First-principles data

Q: What does r²SCAN give for Zn6TlNaK2O8 (space group No. 1)?
A: The net magnetic moment is 0.00 μB/atom.